First-principles data

[hybrid DFT (HSE06)] Al2SbBi (space group I-42d), (110) surface, 13.3 Å film: calculated direct band gap = 1.584 eV
[DFT (r2SCAN)] scandium silver selenide (ScAgSe2) (space group P212121, No. 19), (100) facet, t_film = 7.9 Å: calculated direct band gap = 1.881 eV